First-principles data

Formula & Symmetry & Theory & Result \\
\hline
Nb4InAlC2 & P-6m2 & r²SCAN & bare conduction-electron plasma energy Ep 4.30 eV; lowest principal unscreened plasma frequency 2.36 eV; energy of the lowest-lying plasmon 18.35 eV; αs (opaque sample) 47 %; light transmittance τv of a 10 nm layer 26 %; width of the energy range where the principal components of Re ε differ in sign 0.00 eV \\
tetragonal VMo₁₄Cr & P4/mmm & r²SCAN & bare conduction-electron plasma energy Ep 6.87 eV; energy of the lowest-lying plasmon 11.17 eV; αs (opaque sample) 34 %; light transmittance τv of a 10 nm layer 13 %; width of the energy range where the principal components of Re ε differ in sign 0.00 eV; average interband contribution to Im(ε) in the 800–2500 nm range 27 \\
rhombohedral Ce₈Re₁₃B₁₂ & R3̄m & r²SCAN & bare conduction-electron plasma energy Ep 1.54 eV; energy of the lowest-lying plasmon 16.89 eV; αs (opaque sample) 42 %; light transmittance τv of a 10 nm layer 18 %; width of the energy range where the principal components of Re ε differ in sign 0.00 eV; average interband contribution to Im(ε) in the 800–2500 nm range 44 \\
Mg3Ir3Ga2 & Immm & r²SCAN & bare conduction-electron plasma energy Ep 4.65 eV; lowest principal unscreened plasma frequency 3.37 eV; energy of the lowest-lying plasmon 17.06 eV; localized surface plasmon resonance quality factor −ε1/ε2 at 633 nm 0.23; αs (opaque sample) 40 %; light transmittance τv of a 10 nm layer 32 % \\